When the (110) VRu2Ga surface (Fm-3m, #225) (6.3 Å film) is calculated with r2SCAN+SOC, the density of states N(E) averaged over approximately E_F ± 0.2 eV is 0.822 states/eV per atom.
When the (110) L10 FeNi surface (P4/mmm, #123) (7.0 Å film) is calculated with WC, the density of states N(E) averaged over approximately E_F ± 0.2 eV is 1.038 states/eV per atom, the degree of spin polarisation around E_F is -67.83 % and the highest spin magnetic moment among all atomic sites is 2.943 μB.
We ran r2SCAN meta-GGA on the (110) Ta5Cu surface (C2/m, #12) (12.8 Å film) and found that its density of states N(E) averaged over approximately E_F ± 0.2 eV is 0.887 states/eV per atom.
We ran rMGGAC on the (110) Cr4Al surface (I4/m, #87) (13.6 Å film) and found that its density of states N(E) averaged over approximately E_F ± 0.2 eV is 0.574 states/eV per atom.
When the (010) Au7Ag5 surface (C2/m, #12) (4.3 Å film) is calculated with r2SCAN meta-GGA, the density of states N(E) averaged over approximately E_F ± 0.2 eV is 0.265 states/eV per atom.
When YSc2Cu (Cmcm) is calculated with vdW-DF2, the density of states N(E) averaged over approximately E_F ± 0.2 eV is 1.209 states/eV per atom.
We ran r2SCAN meta-GGA on a (001) slab of Y2GeSb (about 8 Å thick (on the ordered crystal's own axes), with Lu for the outermost Y) and found that its density of states N(E) averaged over approximately E_F ± 0.2 eV is 0.368 states/eV per atom.
We ran SOGGA on the (101) VMoRu surface (P4/nmm, #129) (11.5 Å film) and found that its density of states N(E) averaged over approximately E_F ± 0.2 eV is 0.887 states/eV per atom.
We ran optPBE-vdW on the (11-20) surface of delta-Pd2Al3 (P-3m1) (6.3 Å film) (remark: doubtful: the k-mesh, or the interpolation on it, may be too coarse) and found that its density of states N(E) averaged over approximately E_F ± 0.2 eV is 0.491 states/eV per atom.
We ran r2SCAN meta-GGA on the (100) AuAsTe surface (C2/m, #12) (5.9 Å film) (remark: doubtful) and found that its density of states N(E) averaged over approximately E_F ± 0.2 eV is 0.383 states/eV per atom.
We ran DFT-LDA on a two-dimensional (2D) nanosheet of AgBrCl (P21/m, #11) (1 layer) and found that its density of states N(E) averaged over approximately E_F ± 0.2 eV is 1.012 states/eV per atom.
We ran OFR2 on TaPtCuZn (F-43m, #216) and found that its density of states N(E) averaged over approximately E_F ± 0.2 eV is 0.338 states/eV per atom and its ⟨v_F⟩ is 3.009 10⁵ m/s.
We ran r2SCAN meta-GGA on the (110) V2FeGa surface (Ama2, #40) (7.5 Å film) and found that its density of states N(E) averaged over approximately E_F ± 0.2 eV is 0.790 states/eV per atom.
We ran rev-vdW-DF2 on IrRh3 (I4/mmm, #139) and found that its density of states N(E) averaged over approximately E_F ± 0.2 eV is 1.133 states/eV per atom and its ⟨v_F⟩ is 4.957 10⁵ m/s.
We ran DFT (PBEsol) on the (100) USbS surface (P4/nmm, #129) (10.0 Å film) and found that its density of states N(E) averaged over approximately E_F ± 0.2 eV is 1.793 states/eV per atom, its degree of spin polarisation around E_F is 86.94 % and its highest spin magnetic moment among all atomic sites is 1.970 μB.
We ran rev-vdW-DF2 on a (110) slab of IrRhZnSn (about 9 Å thick, with Pt for the outermost Ir) and found that its density of states N(E) averaged over approximately E_F ± 0.2 eV is 0.333 states/eV per atom.
When La3FeAl3Si2 (P-62m, #189) is calculated with r2SCAN+rVV10, the density of states N(E) averaged over approximately E_F ± 0.2 eV is 0.540 states/eV per atom.
When a (10-10) slab of Ni2Zn2Ge (about 14 Å thick (on the ordered crystal's own axes), with Pt for the outermost Ni) is calculated with r2SCAN meta-GGA, the density of states N(E) averaged over approximately E_F ± 0.2 eV is 0.400 states/eV per atom.
We ran r2SCAN meta-GGA on the (100) SrPtGa3 surface (I4mm, #107) (10.9 Å film) (remark: doubtful) and found that its density of states N(E) averaged over approximately E_F ± 0.2 eV is 0.453 states/eV per atom.
When Zr4ZnGaC2 (P-6m2, #187) is calculated with r2SCAN+SOC, the density of states N(E) averaged over approximately E_F ± 0.2 eV is 0.557 states/eV per atom.
We ran HISS on the (100) Pt5Sn surface (C2/m, #12) (4.2 Å film) and found that its density of states N(E) averaged over approximately E_F ± 0.2 eV is 0.566 states/eV per atom.
We ran r2SCAN meta-GGA on the (100) Ta4In surface (C2/m, #12) (6.8 Å film) (remark: doubtful: the cells may differ in a second way, such as a distortion that only some of them made, so their differences needn't come from the stated change) and found that its density of states N(E) averaged over approximately E_F ± 0.2 eV is 1.352 states/eV per atom.
We ran r2SCAN meta-GGA on the (10-10) surface of Ga3Bi (P63/mmc) (17.1 Å film) (remark: doubtful) and found that its density of states N(E) averaged over approximately E_F ± 0.2 eV is 0.350 states/eV per atom.
When NdCo2As2 (I4/mmm, #139) is calculated with DFT (PBEsol), the density of states N(E) averaged over approximately E_F ± 0.2 eV is 1.877 states/eV per atom, the degree of spin polarisation around E_F is 73.38 % and the highest spin magnetic moment among all atomic sites is 3.050 μB.
When FeCoNi2 (P-3m1) is calculated with EV93, the density of states N(E) averaged over approximately E_F ± 0.2 eV is 1.017 states/eV per atom, the ⟨v_F⟩ is 2.954 10⁵ m/s, the degree of spin polarisation around E_F is -70.39 % and the highest spin magnetic moment among all atomic sites is 2.599 μB.
When the (100) Mg6AgAl surface (I4/mmm, #139) (4.5 Å film) is calculated with SG4 (remark: doubtful), the density of states N(E) averaged over approximately E_F ± 0.2 eV is 0.548 states/eV per atom.
We ran r2SCAN+SOC on the (100) tetragonal MoB surface (7.8 Å film) and found that its density of states N(E) averaged over approximately E_F ± 0.2 eV is 0.643 states/eV per atom.
When the (001) surface of Ti3Ga (Pmmn) (10.2 Å film) is calculated with r2SCAN meta-GGA, the density of states N(E) averaged over approximately E_F ± 0.2 eV is 0.890 states/eV per atom.
We ran DFT (PBEsol) on the (100) TaNi2Al5 surface (I4/mmm, #139) (5.9 Å film) and found that its density of states N(E) averaged over approximately E_F ± 0.2 eV is 0.449 states/eV per atom.
When the (001) surface of IrAl3 (Cmcm) (12.7 Å film) is calculated with r2SCAN meta-GGA, the density of states N(E) averaged over approximately E_F ± 0.2 eV is 0.362 states/eV per atom.
When the (010) Mg6InGa5 surface (C2/m, #12) (19.3 Å film) is calculated with DFT-LDA, the density of states N(E) averaged over approximately E_F ± 0.2 eV is 0.418 states/eV per atom.
We ran AM05 on the (110) NiAu4Cu5 surface (P4/mmm, #123) (8.2 Å film) (remark: doubtful) and found that its density of states N(E) averaged over approximately E_F ± 0.2 eV is 0.413 states/eV per atom.